{"compound": "LuLaO2", "space_group": "R-3m", "system": "(11-20) slab, film 10.1 angstroms in thickness", "method": "SG4", "remark": "doubtful: it includes the strain energy of another functional's geometry", "surface energy [J/m2]": 1.49}